{"formula": "Cl2 F1 Lu1", "sg": "C2/c, No. 15", "case": "under 12 GPa pressure", "xc": "GGA-PBEsol", "remark": "without LO-TO splitting", "highest-frequency Γ mode without LO–TO splitting [cm^-1]": 561}
{"formula": "CrVO4-type InPO4", "xc": "r²SCAN", "E_f [eV per atom]": -2.30}
{"formula": "CsLaTl2I6", "sg": "R3", "xc": "HSE", "mass density [g/cm^3]": 4.454, "average nearest-neighbor distance ⟨d_NN⟩ [Å]": 3.311, "lattice constant a [Å]": 8.886, "c [Å]": 23.59, "mean distance between the cesium site and the 6 closest atoms [Å]": 3.889}
{"formula": "La1 Pt1 Sn3", "sg": "I4mm, No. 107", "xc": "GGA-PBEsol", "E_f [eV per atom]": -0.69}
{"formula": "Nb1 P2", "sg": "C2/m, No. 12", "case": "+3.6% axial strain along [010] at fixed cross-section", "xc": "PET-OMat-S (machine-learned potential)", "remark": "without LO-TO splitting", "highest-frequency Γ mode without LO–TO splitting [cm^-1]": 379}
{"formula": "ordered Cd0.5Zn0.5Se0.5Te0.5", "sg": "Pmm2, No. 25", "xc": "revPBE0", "calculated direct band gap [eV]": 2.175}
{"formula": "Au2 Ga1 Sr1", "sg": "R-3m, No. 166", "xc": "HSE", "remark": "without LO-TO splitting", "highest-frequency Γ mode without LO–TO splitting [cm^-1]": 162}
{"formula": "Li1 O3 Ta1", "sg": "Pm-3m, No. 221", "observed": "Li1 O3 Ta1 (R3c): electronic permittivity = 4.75 (single crystal, at 500 nm, along c, square of index near 500 nm, not long-wavelength limit), refractive index = 2.18 (at 633 nm, zero field), size of the birefringence = 0.002 (stoichiometric, negative sign)", "xc": "GGA-PBEsol", "direction-averaged optical dielectric constant": 5.298, "direction-averaged n(0)": 2.302, "n_e − n_o": 0.000}
{"formula": "Al1 Pt1 Y1", "sg": "P-62m, No. 189", "xc": "GGA-PBEsol", "E_f [eV per atom]": -1.13}
{"formula": "Pt1 S1 Se1", "sg": "C2/m, No. 12", "case": "(100) plane strained biaxially by +2.4%, remaining dimensions unchanged", "xc": "r2SCAN+D3(BJ)-ATM+SOC", "strain-induced change in total energy [meV/atom]": 15.69, "⟨σ_∥⟩ (tension positive) [GPa]": 4.653}
{"formula": "Ag1 Au1 Ta10", "sg": "C2/m, No. 12", "xc": "EAM (force field)", "mean atomic volume [Å³ per atom]": 18.2}
{"formula": "Bi2 O8 Sb4 Se1", "sg": "P-1, No. 2", "xc": "r2SCAN+D4", "E_f [eV per atom]": -1.24}
{"formula": "chalcopyrite CuGaSe2", "sg": "I-42d, No. 122", "case": "+2.25% equibiaxial strain in (110)", "observed": "unstrained CuGaSe2 (I-42d): band gap = 1.68 eV (bulk)", "xc": "r²SCAN", "calculated direct band gap [eV]": 0.441}
{"formula": "Mo6GaGe", "sg": "Pm-3", "xc": "LDA", "density of states within about 0.4 eV of the Fermi energy [states/eV per atom]": 0.449, "mixing energy relative to Mo3Ge and Mo3Ga in the Pm-3n structure [meV/atom]": -7.357}
{"formula": "ordered CuAlSe0.5S1.5", "sg": "C2, No. 5", "xc": "HSE", "mean atomic volume [Å³ per atom]": 19.4}
{"formula": "Al4PAs2Sb", "sg": "I-42m", "case": "+1% uniaxial strain along [100]", "xc": "LDA", "calculated E_gap [eV]": 1.06}